bare Cu(111), reaction [C4H10N]* + HfCl4 → Cl* + [C4H10N]HfCl3 at a full inhibitor layer of butylamine (bound by BuNH2 → C4H10N* + ½ H2; 6.1 per nm²), less one molecule per cell,, 1.48 nm² cell; r2SCAN+rVV10; transition-state Hf–N distance (reacting atoms) 1.99 Å; transition-state Hf–Cl distance (reacting atoms) 3.47 Å; transition-state Cl–Cu distance (reacting atoms) 2.44 Å
the gas-phase dissociative electron attachment e⁻ + MnBr2 → MnBr⁻ + Br; r2SCAN-D4//ωB97X-D3(BJ) (remark: not checked against measurements); thermochemical reaction threshold ΔE(0 K) 2.77 eV
bare TiN(100), tricarbonyl(cycloheptatriene)molybdenum adsorbed on a full inhibitor layer of butylphosphonic acid (bound by BuPO3H2 → PC4H10O3* + ½ H2; 5.6 per nm²), 1.78 nm² cell; transition-state theory on optB88-vdW//r2SCAN+rVV10 (remark: not checked against measurements; with estimated vibrations); log10 of the molecular desorption rate constant in s⁻¹ at 150 °C 12.4
bare AlN(10-10) surface, surface Al atom (bonded to 3 N, and to O of the adsorbate; 0.1 Å above the adsorbate-free surface's top heavy atom) beside the adsorbed product of the step MoO2Cl2 → MoO2Cl* + Cl*, surface coverage 1.08 nm⁻²; PBEsol ΔSCF on r2SCAN+rVV10 geometries (remark: its lab check passed, but had no case like this; its calibration, in a metal, may not carry over; the product may have lower forms); Al 2p3/2 BE (vs. E_vac of the adsorbate-free surface, one-point calibration to experiment) 78.25 eV
Pd2Be (#139), monocrystalline with (110) top facet, current flow in the plane of that facet and normal to [1-10], zero surface specularity; r2SCAN + a Boltzmann size-effect model (remark: not checked against measurements; its bulk resistivity comes from a calculation that missed its lab check); thin-film resistivity at 295 K and 5 nm thickness 12.7 micro-ohm cm; thin-film resistivity at 295 K and 10 nm thickness 9.25 micro-ohm cm; thin-film resistivity at 295 K and 20 nm thickness 7.16 micro-ohm cm
W (Im-3m), O migration by the interstitial mechanism; PBEsol + harmonic transition-state theory on rescaled r2SCAN geometries and vibrations (remark: the same calculation in r2SCAN missed its lab check on diffusivities); log₁₀ D (D in m²/s) at 100 °C -8.9; log₁₀ D (D in m²/s) at 400 °C -8.0; log₁₀ D (D in m²/s) at 800 °C -7.6; diffusion E_a (local Arrhenius slope, 400 °C) 0.15 eV; base-10 logarithm of the Arrhenius prefactor for diffusion in m²/s at 400 °C -6.9
transition state of the gas-phase ligand exchange Ir(acac)(CO)2 + SiH3N(CH3)2 → Ir(N(CH3)2)(CO)2 + SiH3OC(CH3)(CHC(CH3)(O)), singlet path, step 1 of 2; acac: acetylacetonate; ωB97X-D3(BJ); absolute value of the imaginary frequency 101 cm-1; q_Hirshfeld (first reactant fragment) 0.02 e
Rh (#225), P–vacancy complex, P adjacent to 12 Rh; DFT-r2SCAN (remark: not checked against measurements); binding energy E_b between the vacancy and the P interstitial (zero-point vibrations omitted, positive if binding is favourable) 2.86 eV
gaseous NbCl2⁺, triplet, cation of: niobium dichloride; PBE0-D3(BJ)//ωB97X-D3(BJ) (remark: the singlet is spin-contaminated, so the true gap is probably about twice this); E_el(S = 0) − E_el(S = 1) 0.33 eV
amorphous InGaZnO4 quenched at 270 K/ps, O atom (bonded to 2 In and 1 Zn; 2.71 Å from the defect) at interstitial H (charge -1; as a hydroxyl; nearest metals Zn at 2.5 Å, In at 2.7 Å, Ga at 2.9 Å, In at 3.0 Å and In at 3.0 Å); DFT-r2SCAN (remark: not checked against measurements; a learned potential made the glass; it may ionize in a larger cell; metals trap two of the electrons, and in HSE06 such forms are almost never as stable as charge +1; without the cell's charged background, about 0.2 eV higher per unit of positive charge; with the core hole its sign may differ); initial-state contribution to the O 1s binding energy shift from the average over O atoms in the defect-free film -0.40 eV; ΔE_B(O 1s, initial state) with respect to the same site in the defect-free cell -0.27 eV
reaction Ta(N(CH3)2)3(NH)* + H* → Ta(N(CH3)2)2(NH)* + HN(CH3)2* on N-terminated ε-TaN(10-11); RPBE//rev-vdW-DF2 (remark: this method puts whole depositions too far uphill); reaction energy relative to isolated adsorbed species, without coadsorbate interactions -0.29 eV
gaseous FeF(CO)4⁺, quintet, cation of: tetracarbonylfluoroiron; PBE0-D3(BJ)//ωB97X-D3(BJ) (remark: a ground state's spin is unsure); relative electronic energy of the singlet (quintet = 0) 0.13 eV; electronic energy difference (triplet minus quintet) 0.29 eV
amorphous indium gallium zinc oxide with an atomic ratio of In:Ga:Zn = 1:1:2, O atom (bonded to 1 In and 2 Ga; 3.40 Å from the defect) at an O vacancy holding two H (charge +2; as one H on metal and a hydroxyl; the missing O was bonded to 1 In and 3 Zn; nearest metals Zn at 2.0 Å, Zn at 2.0 Å, In at 2.1 Å, Zn at 2.4 Å and Zn at 3.6 Å); DFT-r2SCAN (remark: such values missed their lab check; a learned potential made the glass); nuclear quadrupole coupling constant C_Q of ¹⁷O 3.99 MHz; electric-field-gradient (EFG) asymmetry η 0.36
bare GaAs(110), Cl atom (bonded to Ga of the surface) of reacted SiH2Cl2 (split into ClH2Si (on As) and Cl (on Ga)), coverage 0.74 per nm²; r2SCAN ΔSCF on r2SCAN+rVV10 geometries (remark: its lab check passed, but had no case like this; other products may be lower); Cl 2p3/2 BE (vs. E_vac of the adsorbate-free surface, one-point calibration to experiment) 202.89 eV
gaseous BCl2(NHMe)⁺, doublet, cation of: dichloro(methylamino)borane; ωB97X-D3(BJ); energy of zero-point vibrations 1.637 eV
gas-phase ion-pair formation e⁻ + W(tBu)Cl5 → WCl5⁻ + tBu⁺ + e⁻; r2SCAN-D4//ωB97X-D3(BJ) (remark: not checked against measurements); thermochemical reaction threshold ΔE(0 K) 4.18 eV
ferroelectric LiTaO3 (R3c), B on O's site; DD-RSH-CAM; ε(+3/-1) − E_v 5.43 eV; E_c − ε(+3/-1) 1.19 eV; ε(-1/-3) − E_v 5.47 eV; E_c − ε(-1/-3) 1.15 eV
*SiI3OCH(CH3)2 → *SiI2OCH(CH3)2 + *I on C54-TiSi2(111) (Si-terminated); RPBE//rev-vdW-DF2 (remark: the reactant is unbound in this method, so this means little); E_TS − E_IS, with the adsorbed reactant as initial state 0.37 eV
amorphous indium gallium zinc oxide with an atomic ratio of In:Ga:Zn = 2:2:1, H atom (of a hydroxyl; nearest O at 0.986 and 1.67 Å; its O has In at 2.23 Å (which has 6 O), In at 2.25 Å (6 O)) at interstitial H (charge -1; as a hydroxyl; nearest metals Ga at 2.3 Å, In at 2.6 Å, In at 2.7 Å, Ga at 2.7 Å and In at 2.9 Å); DFT-r2SCAN (remark: such values missed their lab check, which had only other elements; a learned potential made the glass; the structure isn't a minimum in HSE06; metals trap two of the electrons, and in HSE06 such forms are almost never as stable as charge +1); ²H quadrupole coupling C_Q (eQV_zz/h) 0.219 MHz; electric-field-gradient (EFG) asymmetry η 0.05
Si (#227), Si-site As impurity at the 90-degree Shockley partial dislocation, Burgers vector 1/6⟨112⟩, line along ⟨110⟩, glide plane (111), core structure: glide set, with the double-period reconstruction, one defect per 15.4 Å of line; HSE06 on r2SCAN geometries (remark: the same calculation in r2SCAN missed its lab check); E_b to the dislocation (q = +1, E_b > 0 attractive) 0.15 eV
PtPb (#194); DFT-PBEsol (remark: not checked against measurements); ballistic conductance per unit area across the (0001) plane 0.610 ×10¹⁵ S/m²; ballistic conductance per unit area across the (10-10) plane 0.831 ×10¹⁵ S/m²; ballistic conductance per unit area across the (11-20) plane 0.826 ×10¹⁵ S/m²; ballistic conductance per unit area across the (10-11) plane 0.756 ×10¹⁵ S/m²; mean ballistic G/A, averaged over all planes 0.751 ×10¹⁵ S/m²
wurtzite GaN (#186), O at an interstitial site, charge 0, atom: Ga with 1 O at 1.81 Å and 3 N at 1.91 to 1.94 Å, 1.8 Å from the defect; r2SCAN ΔSCF (remark: such values missed their lab check, which had only other elements); Ga 2p core-level shift (CLS) referenced to the ideal bulk crystal 0.03 eV; Ga 2p initial-state CLS vs. defect-free bulk 0.00 eV; screening contribution to the Ga 2p binding-energy shift with respect to the pristine crystal 0.03 eV
the reaction CH3CH2CH2N(CH3)CH3* → CH3CHCH2N(CH3)CH3* + H* on Ni/Si-terminated NiSi(111); optB88-vdW//rev-vdW-DF2 (remark: not checked against measurements); reaction energy relative to isolated adsorbed species, without coadsorbate interactions -0.52 eV
Ag on Ta's site in amorphous Ta4N5, mean over sites; PBEsol on r2SCAN geometries (remark: not checked against measurements; a learned potential made the glass; some hops differ from the host atom's; sites were chosen for an easy hop of the host's atom); solute–vacancy binding energy for an adjacent Ta vacancy (positive = attraction) -0.37 eV
gas-phase ion-pair formation e⁻ + SiMe(NMe2)3 → Si(NMe2)3⁺ + CH3⁻ + e⁻; ωB97M-V//ωB97X-D3(BJ) (remark: not checked against measurements); thermochemical reaction threshold ΔE(0 K) 8.77 eV
amorphous In-Ga-Zn oxide (In:Ga:Zn = 5:1:3), Ga atom (bonded to 4 O; 3.72 Å from the defect) at an O vacancy holding one H (charge -1; as H on metal; the missing O was bonded to 2 In, 1 Ga and 1 Zn; nearest metals Ga at 2.0 Å, In at 2.2 Å, In at 2.2 Å, Zn at 2.3 Å and In at 3.4 Å); DFT-r2SCAN (remark: not checked against measurements; a learned potential made the glass; it may ionize in a larger cell; metals trap two of the electrons, and in HSE06 such forms are almost never as stable as charge +1; without the cell's charged background, about 0.2 eV higher per unit of positive charge; with the core hole its sign may differ); initial-state contribution to the Ga 1s binding energy shift from the average over Ga atoms in the defect-free film 0.30 eV; ΔE_B(Ga 1s, initial state) with respect to the same site in the defect-free cell -0.01 eV
gaseous ZrOCl, name: chlorooxozirconium; ωB97X-D3(BJ); mode 1 harmonic frequency (3 modes sorted low to high) 176 cm-1; mode 2 harmonic frequency (3 modes sorted low to high) 397 cm-1; mode 3 harmonic frequency (3 modes sorted low to high) 1002 cm-1
single Ti atom on S-deficient freestanding monolayer 1T-HfS2, with a closest pair of S atoms removed from the top and bottom surfaces, at its adsorption site; r2SCAN+rVV10; Bader charge of Ti 1.25 e; μ_Ti (Hirshfeld) 0.10 Bohr magnetons; net spin moment 0 Bohr magnetons; d_min(Ti–S) 2.31 Å; d_min(Ti–Hf) 2.99 Å
monoclinic ZrO2, Zr-vacancy-assisted migration of Zr-site Ge, path: the lowest for long-range travel along one line, charge -4; DFT-HSE06 (remark: a rival form or path lies close; not checked against measurements); pressure derivative of the migration barrier, dE_m/dP -2.6 Å3; rate of change of the diffusion barrier with equibiaxial tensile strain in the (001) plane 240 meV/%; change in migration barrier per unit tensile strain, uniaxial stress along [100] 126 meV/%
*TiBr4 + *H → *TiBr3 + *HBr over Si-terminated TiSi(210) (cell axes b < c < a); RPBE//rev-vdW-DF2 (remark: this method puts whole depositions too far uphill); reaction energy relative to isolated adsorbed species, without coadsorbate interactions 0.63 eV
zinc-blende AlAs (F-43m), interstitial Ag; DD-RSH-CAM (remark: this charge state isn't settled); Ag–Al nearest-neighbour bond length for charge +1 2.61 Å; Ag–Al nearest-neighbour bond length for charge 0 2.58 Å
TS1 for Si–N bond cleavage in Si(NH2)2F–NHSiH3 (silicon nitride cluster model) by HF2⁻ in water, 3 further explicit waters, etchant at 1 mol/L, associative path; at this point: Si-F forms; ωB97M-V/SMD//B3LYP-D4; Si-N WBO (bond to leaving group) 0.83; IAO-derived charge of the silicon center 1.88 e; IAO partial charge of the leaving nitrogen atom -1.20 e; Si-F Wiberg bond order (forming bond) 0.07